## Sc2Fe3Ga4 [Fmmm, No. 69]
a search for other structures (r²SCAN, from learned potentials' guesses) results
height above the crystal of the lowest other structure that a search finds: 1 meV per atom

## CuCrTeO6 [P42nm]
a search for other structures (r²SCAN, from learned potentials' guesses) results
height above the crystal of the lowest other structure that a search finds: 33 meV per atom

## Ti3FeAs2 [P21/m]
a search for other structures (r²SCAN, from learned potentials' guesses) results
height above the crystal of the lowest other structure that a search finds: -26 meV per atom